Task: estimate the PBE+D4 result for the (11-20) surface of In2CTe [R3m] (d_slab = 8.0 Å).
Answer: conduction band minimum below the vacuum level 4.21 eV

Q: What does PBE give for the (001) surface of ruthenium nickel germanide RuNiGe2 [P2_1] (d_slab = 9.5 Å)?
A: The work function φ is 4.34 eV.

Task: estimate the PBEsol result for the Cu_Sb× defect (4-fold site) in strontium copper antimonide SrCu2Sb2 [P4/nmm] (30 atoms per supercell, pure elements as reference).
Answer: defect formation energy 0.71 eV

Q: What does rev-vdW-DF2 give for a two-dimensional (2D) nanosheet of chromium antimony trisulfide [P3m1] (2-layer slab)?
A: The magnetization M is 0.60 μB per atom.

Q: What does HSE06 give for the Cl_Se defect in a sheet of WMoS2Se2 (12.5% Cl-doped, at an in-plane biaxial strain of +2.25%)?
A: The conduction band minimum below the vacuum level is 4.10 eV.

Q: What does PBE+D3 give for a two-dimensional (2D) nanosheet of magnesium zinc bromide MgZnBr4 [P2/m] (2-layer slab)?
A: The conduction band minimum below the vacuum level is 3.66 eV.

Q: What does PBE give for InGaAsSb [R3m]?
A: The ΔH_f is -0.13 eV per atom.

Q: What does PBEsol give for the (11-20) surface of cadmium mercury zinc sulfide CdHgZn3S5 [R3m] (d_slab = 3.9 Å)?
A: The average nearest-neighbour interatomic distance is 2.284 Å, the z_max − z_min of the slab's atomic positions is 2.684 Å and the shortest interatomic contact is 2.239 Å.

Task: estimate the PBE result for the Cs_Sr defect in strontium gallium aluminum telluride SrGaAlTe4 [I222] (substituted fraction x = 1/4).
Answer: a-axis lattice constant 6.759 Å, cell parameter along the b axis 8.540 Å, unit-cell edge length c 8.571 Å, mean dopant–neighbour distance over the 8 closest atoms 3.745 Å and atomic volume change ΔΩ/Ω_0 4.475 %

Q: What does SevenNet-0 (machine-learned potential) give for HfSn3O8 [Cmmm]?
A: The ΔH_f is -2.15 eV per atom.

Task: estimate the PET-OMat-S (machine-learned potential) result for a neutral Ru vacancy (site 1 of 2) in TiRu2NbO8 [Cmm2] (24-atom cell, from the pure elements).
Answer: defect formation energy 2.96 eV

Q: What does PBE give for the (010) surface of LiPbOI [C2/m] (d_slab = 6.1 Å)?
A: The surface formation energy is 0.19 J m-2.

Q: What does PET-OMat-S (machine-learned potential) give for the Vac_Ti× defect in titanium nickel silicide TiNiSi2 [P4/mmm] (32 atoms per supercell, pure elements as reference)?
A: The defect formation energy is 1.46 eV.

Q: What does PBE give for the (110) surface of B2 CoAl [Pm-3m] (4.0 Å film)?
A: The density of electronic states g(E) within roughly 0.2 eV on either side of the Fermi level is 1.400 states/eV per atom.

Q: What does PBEsol give for a (001) film of Pd (about 10 Å thick)?
A: The work function φ is 5.21 eV.

Q: What does PW91 give for the (11-20) surface of WC-type tantalum nitride (d_slab = 5.9 Å)?
A: The density of electronic states g(E) within roughly 0.2 eV on either side of the Fermi level is 0.563 states/eV per atom.